Mg2SnSiN4 (space group I-42m) by LAK => atomic volume 12.2 Å^3/atom
Sr4Sb2S (space group I4/mmm, #139) by PET-MAD-S 1.6 (machine-learned potential) => atomic volume 36.9 Å^3/atom